Calculated properties

DFT (r2SCAN) gives Rh₂CdCu₃ in Cmmm a volumetric mass density of 10.40 g/cm³, a mean nearest-neighbor separation of 2.603 Å, an a-axis length of 3.880 Å, a unit-cell parameter b of 11.61 Å, a c of 3.608 Å and a mean bond length between the Cu site and its 12 nearest neighbours of 2.679 Å.
DFT-PBEsol predicts that Ba₃Zr₂PbO₉ in P3̄m1 (ε_biax = -0.75% in the (0001) plane) has a softest optical mode frequency at q = 0 (negative if unstable) of 19.40 cm^-1, an average high-frequency dielectric constant of 5.075, an orientationally averaged refractive index in the long-wavelength limit of 2.253 and an optical birefringence (extraordinary minus ordinary) of 0.007.